| formula | symmetry | case | functional | remark | result |
|---|---|---|---|---|---|
| HfZr$_{3}$VN$_{5}$ | I4mm, tetragonal | - | GGA-PBEsol | not the ground state | elastic constant C$_{13}$ 111.3 GPa; elastic constant C$_{33}$ 544.2 GPa; elastic constant C$_{44}$ 113.8 GPa; largest single-site spin moment (m$_{max}$) 1.174 μB; polycrystalline Poisson's ratio ν (Hill average) 0.253; longitudinal acoustic velocity (polycrystalline average) 7.361 km/s |
| VCr$_{3}$Ru$_{4}$ | Im$\bar{3}$m, cubic | - | SevenNet-l3i5 (machine-learned potential) | - | bulk modulus B 229 GPa |
| BiGaO$_{3}$ (010) | Pmc2$_{1}$, orthorhombic | 17.6 Å slab | DFT-LDA | doubtful: it includes the strain energy of another functional's geometry | surface energy γ 1.19 J/m² |
| Ti5Ta3C4 | Cm | - | r²SCAN | - | lattice parameter a 10.54 Å; b-axis length 6.122 Å; cell length c 6.094 Å |